Simulation summary

PBEsol (partly with r2SCAN force constants) + T-matrix and Boltzmann transport run on ZnTe [F-43m], Ge on Te's site, charge -2, no free-carrier scattering, 1e20 defects/cm³ (remark: the same calculation in r2SCAN missed its lab check on dopants that give free carriers; the defect's scattering is probably a little low; the change in the bonds probably reaches beyond the atoms calculated) finished: mean phonon-defect scattering rate (0.5 THz) = 0.056 ns⁻¹, mean phonon-defect scattering rate (1 THz) = 2.1 ns⁻¹, mean phonon-defect scattering rate (1.5 THz) = 48 ns⁻¹, mean phonon-defect scattering rate (2 THz) = 33 ns⁻¹